## GaSSeTl (P-6m2)
r²SCAN+rVV10 results
wavenumber of the lowest-lying optical phonon at the Brillouin zone centre (negative if imaginary): 18.53 1/cm